Within r2SCAN, Ta4W in I4/m is found to have a resistivity scaling figure of merit ρ0 × λ of 6.5 10⁻¹⁶ Ω m², a resistivity times electron mean free path along the axis where the product is smallest of 4.8 10⁻¹⁶ Ω m², a resistivity times electron mean free path along the axis where the product is largest of 7.8 10⁻¹⁶ Ω m² and a signed spin polarisation of the current (majority +, minority −) of 0.00 %.

Within r2SCAN, CuAl2-type diiron boride is found to have a resistivity scaling figure of merit ρ0 × λ of 11.9 10⁻¹⁶ Ω m², a resistivity times electron mean free path along the axis where the product is smallest of 10.5 10⁻¹⁶ Ω m², a resistivity times electron mean free path along the axis where the product is largest of 12.8 10⁻¹⁶ Ω m² and a signed spin polarisation of the current (majority +, minority −) of 43 %.

Within r2SCAN, Zr2TaC2 in C2/c is found to have a resistivity scaling figure of merit ρ0 × λ of 18.5 10⁻¹⁶ Ω m², a resistivity times electron mean free path along the axis where the product is smallest of 13.7 10⁻¹⁶ Ω m², a resistivity times electron mean free path along the axis where the product is largest of 25.9 10⁻¹⁶ Ω m² and a signed spin polarisation of the current (majority +, minority −) of 0.00 %.

Within r2SCAN, TiNiSi-type MnCoSi is found to have a resistivity scaling figure of merit ρ0 × λ of 29.8 10⁻¹⁶ Ω m², a resistivity times electron mean free path along the axis where the product is smallest of 26.8 10⁻¹⁶ Ω m², a resistivity times electron mean free path along the axis where the product is largest of 36.2 10⁻¹⁶ Ω m² and a signed spin polarisation of the current (majority +, minority −) of 89 %.

IrO2 in Pa-3 was studied in r2SCAN, where its resistivity scaling figure of merit ρ0 × λ equals 14.8 10⁻¹⁶ Ω m², its resistivity times electron mean free path along the axis where the product is smallest equals 14.8 10⁻¹⁶ Ω m², its resistivity times electron mean free path along the axis where the product is largest equals 14.8 10⁻¹⁶ Ω m² and its signed spin polarisation of the current (majority +, minority −) equals -4 %.

CuAl2-type iron digermanide was studied in r2SCAN, where its resistivity scaling figure of merit ρ0 × λ equals 45.9 10⁻¹⁶ Ω m², its resistivity times electron mean free path along the axis where the product is smallest equals 44.7 10⁻¹⁶ Ω m², its resistivity times electron mean free path along the axis where the product is largest equals 46.6 10⁻¹⁶ Ω m² and its signed spin polarisation of the current (majority +, minority −) equals 0.00 %.

Within r2SCAN, Zr4GaN2 in Cmcm is found to have a resistivity scaling figure of merit ρ0 × λ of 21.6 10⁻¹⁶ Ω m², a resistivity times electron mean free path along the axis where the product is smallest of 11.3 10⁻¹⁶ Ω m², a resistivity times electron mean free path along the axis where the product is largest of 40.6 10⁻¹⁶ Ω m² and a signed spin polarisation of the current (majority +, minority −) of 0.00 %.

Within r2SCAN, Ta5NbC6 in C2/m is found to have a resistivity scaling figure of merit ρ0 × λ of 8.7 10⁻¹⁶ Ω m², a resistivity times electron mean free path along the axis where the product is smallest of 8.4 10⁻¹⁶ Ω m², a resistivity times electron mean free path along the axis where the product is largest of 8.9 10⁻¹⁶ Ω m² and a signed spin polarisation of the current (majority +, minority −) of 0.00 %.

Within r2SCAN, HfTiC2 in R-3m is found to have a resistivity scaling figure of merit ρ0 × λ of 25.1 10⁻¹⁶ Ω m², a resistivity times electron mean free path along the axis where the product is smallest of 23.4 10⁻¹⁶ Ω m², a resistivity times electron mean free path along the axis where the product is largest of 26.0 10⁻¹⁶ Ω m² and a signed spin polarisation of the current (majority +, minority −) of 0.00 %.

CaV3O6 in P4_2/nmc was studied in r2SCAN, where its resistivity scaling figure of merit ρ0 × λ equals 49.1 10⁻¹⁶ Ω m², its resistivity times electron mean free path along the axis where the product is smallest equals 37.3 10⁻¹⁶ Ω m², its resistivity times electron mean free path along the axis where the product is largest equals 133.7 10⁻¹⁶ Ω m² and its signed spin polarisation of the current (majority +, minority −) equals 100 %.

Within r2SCAN, Y3In in P63/mmc is found to have a resistivity scaling figure of merit ρ0 × λ of 28.9 10⁻¹⁶ Ω m², a resistivity times electron mean free path along the axis where the product is smallest of 26.4 10⁻¹⁶ Ω m², a resistivity times electron mean free path along the axis where the product is largest of 30.2 10⁻¹⁶ Ω m² and a signed spin polarisation of the current (majority +, minority −) of 40 %.

Within r2SCAN, Mg2Ir5GeB2 in P4/mbm is found to have a resistivity scaling figure of merit ρ0 × λ of 27.4 10⁻¹⁶ Ω m², a resistivity times electron mean free path along the axis where the product is smallest of 16.9 10⁻¹⁶ Ω m², a resistivity times electron mean free path along the axis where the product is largest of 39.7 10⁻¹⁶ Ω m² and a signed spin polarisation of the current (majority +, minority −) of 0.00 %.

Ti8CN7 in Fm-3m was studied in r2SCAN, where its resistivity scaling figure of merit ρ0 × λ equals 8.8 10⁻¹⁶ Ω m², its resistivity times electron mean free path along the axis where the product is smallest equals 8.8 10⁻¹⁶ Ω m², its resistivity times electron mean free path along the axis where the product is largest equals 8.8 10⁻¹⁶ Ω m² and its signed spin polarisation of the current (majority +, minority −) equals 0.00 %.

ScHfSi2 in Amm2 was studied in r2SCAN, where its resistivity scaling figure of merit ρ0 × λ equals 19.2 10⁻¹⁶ Ω m², its resistivity times electron mean free path along the axis where the product is smallest equals 11.3 10⁻¹⁶ Ω m², its resistivity times electron mean free path along the axis where the product is largest equals 30.4 10⁻¹⁶ Ω m² and its signed spin polarisation of the current (majority +, minority −) equals 0.00 %.

Pt5B2 in C2/c was studied in r2SCAN, where its resistivity scaling figure of merit ρ0 × λ equals 12.1 10⁻¹⁶ Ω m², its resistivity times electron mean free path along the axis where the product is smallest equals 10.7 10⁻¹⁶ Ω m², its resistivity times electron mean free path along the axis where the product is largest equals 13.5 10⁻¹⁶ Ω m² and its signed spin polarisation of the current (majority +, minority −) equals 0.00 %.

Within r2SCAN, Nb2Be17 in R-3m is found to have a resistivity scaling figure of merit ρ0 × λ of 15.3 10⁻¹⁶ Ω m², a resistivity times electron mean free path along the axis where the product is smallest of 14.2 10⁻¹⁶ Ω m², a resistivity times electron mean free path along the axis where the product is largest of 15.9 10⁻¹⁶ Ω m² and a signed spin polarisation of the current (majority +, minority −) of 0.00 %.